Q: What does HSE06 on r2SCAN+rVV10 geometries give for a (110) superlattice of rutile TiO2 and GeO2 (1 and 1 cation planes in turn, stress-free) (remark: not checked against measurements)?
A: The total energy referenced to 0.5 rutile-phase TiO₂ plus 0.5 rutile-phase GeO₂ is 40.5 meV per formula unit.